First-principles data

[r²SCAN, harmonic] La3Mg5 [Cmmm]: lowest optical phonon at Γ (negative if imaginary) by r2SCAN = 24 cm⁻¹, highest phonon at Γ without the LO shift by r2SCAN = 213 cm⁻¹, lowest phonon among the waves that double the cell (negative if imaginary) by r2SCAN = -37 cm⁻¹, most imaginary phonon (negative, or 0 if there is none) by r2SCAN = -37 cm⁻¹, top of the phonon spectrum by r2SCAN = 216 cm⁻¹
[r²SCAN+rVV10, harmonic] Na₂CdTe₂ [Ibam]: lowest optical phonon at Γ (negative if imaginary) by r2SCAN = 50 cm⁻¹, highest phonon at Γ without the LO shift by r2SCAN = 167 cm⁻¹, lowest phonon among the waves that double the cell (negative if imaginary) by r2SCAN = 21 cm⁻¹, most imaginary phonon (negative, or 0 if there is none) by r2SCAN = 0 cm⁻¹, top of the phonon spectrum by r2SCAN = 190 cm⁻¹, mean phonon frequency by r2SCAN = 102 cm⁻¹
[r²SCAN, harmonic] pyrochlore Er₂Hf₂O₇: lowest optical phonon at Γ (negative if imaginary) by r2SCAN = 29 cm⁻¹, highest phonon at Γ without the LO shift by r2SCAN = 808 cm⁻¹, lowest phonon among the waves that double the cell (negative if imaginary) by r2SCAN = 30 cm⁻¹, most imaginary phonon (negative, or 0 if there is none) by r2SCAN = 0 cm⁻¹, top of the phonon spectrum by r2SCAN = 814 cm⁻¹, mean phonon frequency by r2SCAN = 320 cm⁻¹